compound, space group, case, functional, work function φ [eV]
IrOsHf2, #225, (331) surface, r2SCAN+rVV10, 4.20